formula; space group; case; functional; IP [eV]
KTl2Br3; Immm; (010) surface, 13.1 Å film; HSE06; 6.0